Simulation summary

## beta-gallium oxide, nickel atom occupying a gallium lattice site (Ni_Ga), 6-fold O-coordinated Ga site, mean distance 2.00 Å, total magnetic moment 0 μB for q = +1 and 1 μB for q = 0
HSE06 results
remark: the host also self-traps holes; such energies were too low in their lab check
vertical photoionisation energy for hole release from charge state +1: 2.07 eV

## CaF2 (Fm-3m), Ge on Ca's site
DD-RSH-CAM results
shortest Ge–F separation, defect charge +2: 1.75 Å
Ge displacement from the ideal lattice site, charge state +2: 0.47 Å
shortest Ge–F separation, defect charge -1: 2.19 Å
Ge displacement from the ideal lattice site, charge state -1: 0.83 Å
shortest Ge–F separation, defect charge -3: 2.30 Å
Ge displacement from the ideal lattice site, charge state -3: 1.04 Å

## bare AlN(10-10) surface, C atom (in C2H6N; bonded to 3 H and N; one of 2 alike) of reacted SiH(NMe2)3 (split into C4H13N2Si (on Al and N) and C2H6N (on Al)), surface concentration Γ = 1.08 nm⁻²
r²SCAN ΔSCF on r²SCAN+rVV10 geometries results
remark: its lab check passed, but had no case like this; other products may be lower
binding energy Eb of the carbon 1s level with respect to the vacuum level of the surface without adsorbates (calibrated to one measured line): 290.12 eV

## the gas-phase dissociation MoCpH⁻ → MoH⁻ + Cp
ωB97M-V//ωB97X-D3(BJ) results
remark: not checked against measurements; a ground state's spin is unsure
dissociation energy at 0 K: 3.44 eV